Computed values

orthorhombic AuNaI4 [F222, No. 22] by PBE => net magnetization 0.00 μB/atom
tetragonal NbLuBa2O6 [I4/m, No. 87] by r2SCAN => mass density 7.19 g cm⁻³, E_compound − E_competing phases -85 meV atom⁻¹, energy of cohesion 6.60 eV/atom